Simulation summary

- wurtzite GaN with Mg on 4.17% of the cation sites and Nb on 2.08% of the cation sites, stress-free, one quasi-random Ga45Mg2NbN48 cell, single domain: hybrid DFT (HSE06) (remark: the same calculation in r2SCAN+rVV10 missed its lab check) piezoelectric constant d33 3.0 pm/V, piezoelectric constant d31 -1.5 pm/V, piezoelectric constant d15 -3.0 pm/V, piezoelectric constant d33,f of a clamped film (along c) 2.22 pm/V
- amorphous InGaZnO₄ generated with a cooling rate of 3 K/ps, O atom (bonded to 2 In, 1 Ga and 1 Zn; 2.70 Å from the defect) at an O vacancy holding two H (charge 0; as two H on metals; the missing O was bonded to 1 In, 1 Ga and 1 Zn; nearest metals Zn at 2.1 Å, In at 2.1 Å, Zn at 2.7 Å, Ga at 3.0 Å and Ga at 3.1 Å): LAK on r²SCAN geometries (remark: such values missed their lab check; a learned potential made the glass) quadrupole coupling C_Q of ¹⁷O 4.40 MHz